Task: estimate the rVV10 result for VSn2S5Se (space group P3m1, No. 156) (keeping the ZrSn2S5Se lattice).
Answer: calculated E_g 0.00 eV

Q: What does MACE-MPA-0 (machine-learned potential) give for Mn2CoAl (space group F-43m) (remark: without LO-TO splitting)?
A: The highest-frequency Γ mode without LO–TO splitting is 277 cm⁻¹.

Q: What does LDA give for TaCo2B2 (space group I4/mmm, No. 139) (-1.5% isotropic strain within the (110) plane)?
A: The mean density of states in a window of roughly ±0.2 eV centred on E_F is 0.559 states/eV per atom.

Q: What does r2SCAN give for Au3Ag2 (space group Immm, No. 71)?
A: The cell volume per atom is 17.4 Å^3/atom.

Task: estimate the LDA+U result for Co4P4Se3S (space group R3).
Answer: static ε_r 24.2

Q: What does r2SCAN give for AgTlSe2O8 (space group C2/m, No. 12)?
A: The ΔE_f is -0.64 eV/atom.

Q: What does PET-OMat-S (machine-learned potential) give for BaRhCoP2 (space group I-4m2, No. 119)?
A: The compression modulus is 73 GPa.

Task: estimate the TM result for Rb2TaNbS6 (space group Imm2, No. 44).
Answer: directional harmonic mean hole mass ⟨1/m_h*⟩⁻¹ 0.927 m_e

Q: What does HSE06 give for NbCoSi (space group F-43m, No. 216) (remark: without LO-TO splitting)?
A: The highest-frequency Γ mode without LO–TO splitting is 344 cm⁻¹.

Task: estimate the HSEsol result for In2GaAsSb2 (space group P3m1, No. 156) ((0001) plane strained biaxially by +1.5%, remaining dimensions unchanged).
Answer: calculated E_g 0.00 eV

Task: estimate the r2SCAN result for Hg3STe2 (space group Imm2, No. 44) (keeping the Cd3STe2 lattice).
Answer: ⟨d_NN⟩ 2.650 Å and ⟨d⟩ from the Hg site to its 4 NNs 2.744 Å

Task: estimate the r2SCAN result for Ba2Cu2In (space group Immm, No. 71).
Answer: cell volume per atom 28.2 Å^3/atom

Task: estimate the r²SCAN+SOC result for WTaGeSi3 (space group Cm) (remark: doubtful: it includes the strain energy of another functional's geometry).
Answer: ΔE_f -0.24 eV/atom

Q: What does r2SCAN give for K3In2I5 (space group C2/m)?
A: The ΔE_f is -1.34 eV/atom.

Q: What does TPSSh give for HgZnCdSe3 (space group Cc) (-1% uniaxial strain along [010])?
A: The calculated E_g is 0.97 eV.

Task: estimate the r²SCAN+D3(BJ) result for AuNO2F6 (space group P2/m, No. 10) (remark: doubtful).
Answer: directional harmonic mean hole mass ⟨1/m_h*⟩⁻¹ 3.995 m_e